DFT results

Within r²SCAN+rVV10, a Pca2_1 HfO2 (101) slab in vacuum (8 cation layers) (polar along c, each face carrying 3 H2O per 36 Å² surface cell) (remark: not checked against measurements; it may have no barrier to the lower form; sensitive to the arrangement of H; only metastable) is found to have a vacuum level at the polarization's positive face minus that at its negative face of -2.80 eV.
Within r²SCAN on r²SCAN+rVV10 geometries, a Pca2_1 ZrO2 (101) slab in vacuum (8 cation layers) (polar axis along c, bare slab, optimized in-plane lattice constants, areas and face labels from the as-cut cell and its polarization) (remark: not checked against measurements; the film left that phase as it relaxed, and what it became depends on the search) is found to have a vacuum level at the polarization's positive face minus that at its negative face of 0.00 eV.
Within r²SCAN on r²SCAN+rVV10 geometries, a Pca2_1 Hf0.5Zr0.5O2 (011) slab in vacuum (8 cation layers) (polar axis along c, alternating Hf and Zr planes, clean surfaces) (remark: not checked against measurements; it may have no barrier to the lower form; only metastable) is found to have a vacuum level at the polarization's positive face minus that at its negative face of -1.74 eV.